| formula | case | theory | remark | F 1s core-level shift (CLS) from the line of F bound to Mo in gas-phase MoF6 [eV] | initial-state contribution to the fluorine 1s chemical shift from fluorine bonded to molybdenum in MoF6 vapour [eV] | final-state component ΔE_final of the F 1s shift from F bonded to Mo in MoF6 gas [eV] |
|---|---|---|---|---|---|---|
| aminated monoclinic HfO2(001) (bridging NH2: 3.8 nm⁻², bridging OH: 3.8 nm⁻²) | F atom (bonded to Mo, and to Hf of the surface; one of 2 alike) of intact adsorbed MoF6, surface coverage 0.95 nm⁻² | r²SCAN ΔSCF on r²SCAN+rVV10 geometries | not checked against measurements; the surface is metastable, as it has a lower form; at best metastable, as a reacted form is lower | -3.84 | -2.71 | -1.13 |